| compound | space group | system | theory | remark | result |
|---|---|---|---|---|---|
| KNaLaTaO₅ | P4/nmm, tetragonal | - | r2SCAN | - | position of the strongest infrared absorption band 340 cm-1; IIR of the strongest band 2033 km/mol; total intensity of the IR-active modes 5557 km/mol; maximum polar-mode LO frequency ωLO 856 cm-1 |
| SbTeSe | C2/m | - | r2SCAN with spin–orbit coupling | The undoped crystal's own electrons and holes change the coefficient by 10 μV/K or more up to 10¹⁹ per cm³ at 300 K, up to 10²⁰ at 600 K and up to 10²⁰ at 900 K, and the second set's often at heavier doping and lower temperature too. Those values, of which some even have their sign reversed, hang on the overlap, and on giving electrons and holes the same relaxation time. r2SCAN can close a real gap. HSE06 gives these bands a gap of 0.21 eV | intrinsic Seebeck coefficient at 300 K -2 uV/K; intrinsic Seebeck coefficient at 600 K 5 uV/K; intrinsic Seebeck coefficient at 900 K -22 uV/K |
| La₃(TeO₆)(BO₃) | P6₃, hexagonal | - | r2SCAN | signs depend on the cell's orientation | ionic contribution to the clamped EO tensor element r13 -0.54 pm/V; ionic contribution to the clamped EO tensor element r51 -0.46 pm/V; ionic contribution to the clamped EO tensor element r41 0.23 pm/V; ionic contribution to the clamped EO tensor element r33 -0.26 pm/V |
| NbNiIn | F-43m, cubic | T = 600 K | r2SCAN | - | frequency below which phonons contribute 50% of κL in 100 nm grains 94 cm-1; frequency below which phonons contribute 90% of κL in 100 nm grains 179 cm-1 |